DFT results

reduced-density amorphous InGaZnO4 (ρ = 5.53 g cm⁻³), Zn atom (neighbours O at 1.97, 2.00, 2.02, 2.08 and 2.27 Å; nearest metal Ga at 2.77 Å; 2.77 Å from the defect) at interstitial H (charge 0; as H on metal; nearest metals Zn at 1.8 Å, Zn at 1.8 Å, Zn at 2.8 Å, Ga at 3.1 Å and Ga at 3.1 Å)
functional: r²SCAN
remark: a learned potential made the glass; the structure isn't a minimum in HSE06; the isotropic part lacks core polarization; this form is never the stable one in HSE06
isotropic ⁶⁷Zn hyperfine coupling constant: -7.9 MHz
principal value of A(⁶⁷Zn) with the smallest magnitude: -7.0 MHz
⁶⁷Zn hyperfine tensor eigenvalue of second-largest magnitude: -7.9 MHz
principal ⁶⁷Zn hyperfine coupling constant of largest magnitude: -8.7 MHz